Calculated properties

gold at the Σ9 (114)[11̄0] symmetric tilt grain boundary in bcc molybdenum, substitutional at a Mo site 1.3 Å from the GB plane, one solute per 0.84 nm²
functional: r²SCAN
remark: this method missed its lab check
segregation energy from a substitutional site in bulk Mo (negative if bound): -0.82 eV

polar o-ZrO₂ with 6.25% of the cations replaced by B and 1.56% of the O sites left vacant as compensation, 0 GPa, Zr₃₀B₂O₆₃ quasirandom supercell, single configuration, single domain, 1-axis on the long axis, 3-axis on the polarization vector as defined from cubic fluorite
functional: r²SCAN
remark: not checked against measurements
elastic constant C44: 70 GPa
elastic constant C55: 71 GPa
elastic constant C66: 103 GPa

N₂O/RuAl(110) adsorption system with a bare substrate, non-dissociative adsorption, θ = 1.00 nm⁻²
functional: rev-vdW-DF2
remark: at best metastable, as a reacted form is lower in r2SCAN+rVV10
shortest bond from adsorbate N to surface Ru: 1.90 Å

Al2O3/SiO2 on Si(001), Si atom (bonded to 1 H at 1.47 Å, 1 O at 1.65 Å and 2 Si at 2.33 to 2.36 Å; 0.5 Å into the Si from the Si/SiO2 interface at the channel's lower face) in a stack
functional: HSE06 ΔSCF
remark: atoms' shifts narrowly missed their lab check; one small model of the interface; the frozen core made Si's shifts 12% too large in test molecules
core-level Si 2p binding-energy shift (relative to the mean line inside the Si): 0.93 eV

gaseous SiHI⁻, doublet, anion of: iodosilylene
functional: ωB97X-D3(BJ)
Si-H distance: 1.536 Å
Si-I distance: 2.614 Å
H-Si-I angle: 92 degrees

c-boron nitride, point defect V_B, charge -1, spin 1, about Cs symmetry, nucleus: B with 4 N at 1.51 to 1.58 Å, 1.51 Å from the atom with the most spin, mean of 2 alike
functional: HSE06
quadrupole coupling eQVzz/h of ¹¹B: -0.44 MHz
field-gradient asymmetry η: 0.73
net spin on the atom (in its Voronoi cell): -0.007 electrons
net s spin on the atom (in its PAW sphere): -0.004 electrons
net p spin on the atom (in its PAW sphere): -0.012 electrons

clean monoclinic HfO₂(1̄11) surface, C atom (bonded to 3 H and C) of intact adsorbed EtSH, surface coverage 0.76 nm⁻²
functional: PBEsol ΔSCF on r²SCAN+rVV10 geometries
remark: its lab check passed, but had no case like this; at best metastable, as a reacted form is lower
core-level C 1s binding energy (from the vacuum level of the adsorbate-free surface, calibrated to one measured line): 290.18 eV

IGZO (InGaZnO₄) [P2/m], point defect Pt_Ga, ordered cation arrangement, net magnetization 0 μB (q = +1), 1 μB (q = 0)
functional: HSE06
transition level above valence band (+1/0): 1.33 eV
transition level below conduction band (+1/0): 1.69 eV

the reaction CH3C(C)CH* → CH2C(C)CH* + H* on N-terminated ε-TaN(10-11)
functional: RPBE//rev-vdW-DF2
remark: not checked against measurements
reaction energy (each species adsorbed separately): 0.20 eV

amorphous HfO₂/amorphous In₃GaZn₂O₈ heterostructure, mean line of the regular O atoms inside the amorphous HfO2 in a stack
functional: HSE06 ΔSCF
remark: one small model of the interface; includes this model's interface dipole
core-level O 1s binding-energy shift (relative to the mean line inside the amorphous In3GaZn2O8): -0.16 eV

the reaction CHCHC* → CCHC* + H* on Rh(111) precovered with 2.0 CN per nm², 1.01 nm² cell
functional: rev-vdW-DF2
C-H distance in the transition state (breaking bond): 1.64 Å
magnitude of the transition state's imaginary frequency (rigid slab): 809 cm-1
net Bader charge on the adsorbate in the transition state: -0.48 e
zero-point correction to the forward barrier: -0.14 eV

loss of one H atom from adsorbed CH₃CH(CH₃)OH to the Ir(111) surface, leaving CH₃C(CH₃)OH* and H*
functional: rev-vdW-DF2
remark: not checked against measurements
reaction energy (each species adsorbed separately): -0.17 eV

freestanding (111)-oriented Hf₀.₅Zr₀.₅O₂ thin film 8 cation layers thick, cut from the ferroelectric orthorhombic Pca2_1 phase, polar axis along c, alternating Hf and Zr planes, 4 H₂O adsorbed on each surface and 1 H⁺ transferred from the positive to the negative surface per 45 Å² cell
functional: r²SCAN+rVV10
remark: not checked against measurements; some molecules are loosely bound and turn easily; sensitive to the arrangement of H
vacuum level at the polarization's positive face minus that at its negative face: 1.26 eV
change in ionisation energy from the bare film (from the bulk band edge, mean of both faces): -1.57 eV

gaseous Rh(iPr-amd)(CO)2, name: dicarbonyl(N,N'-diisopropylacetamidinato)rhodium
functional: ωB97M-V//ωB97X-D3(BJ)
Rh 4d share of the extra electron's orbital in the relaxed anion: 31 %
C 2p share of the extra electron's orbital in the relaxed anion: 30 %
O 2p share of the extra electron's orbital in the relaxed anion: 11 %
C 2s share of the extra electron's orbital in the relaxed anion: 10 %
N 2p share of the extra electron's orbital in the relaxed anion: 6 %
share of the extra electron's orbital in the relaxed anion that lies outside the free atoms' occupied shells: 9 %

oxidation of the Ge-Si bond in the SiGe cluster model GeHF₂-SiH₃ by aqueous peracetic acid, reactants plus 3 explicit H2O, etchant conc. 1 M, multistep oxidative route
functional: PBE0-D3(BJ)/SMD//B3LYP-D4
remark: this method missed its lab check
Gibbs energy of the reactant complex relative to the separated reactants (25 °C): 23.3 kJ/mol
Gibbs energy of the intermediate relative to the separated reactants (with the bond whole, 25 °C): 65.5 kJ/mol
Gibbs energy of the second transition state relative to the separated reactants (2 Ge-O bonds form, Ge-Si breaks, O-O breaks and 2 H transfers, 25 °C): 76.3 kJ/mol
Gibbs energy of the product complex relative to the separated reactants (25 °C): -417.9 kJ/mol

CH₃CH₂CH₃_ads → CH₃CHCH₃_ads + H_ads on silicon-terminated tetragonal WSi₂(112)
functional: harmonic transition-state theory on optB88-vdW//rev-vdW-DF2
remark: the same calculation in rev-vdW-DF2 missed its lab check on barriers
log10 of the forward rate constant in s⁻¹ (200 °C): -2.4
log10 of the forward rate constant in s⁻¹ (300 °C): 0.0
log10 of the forward rate constant in s⁻¹ (400 °C): 1.7
log10 of the backward rate constant in s⁻¹ (300 °C, per site at unit coverages): -6.9
log10 of the reaction probability per collision from the gas (300 °C): -11.7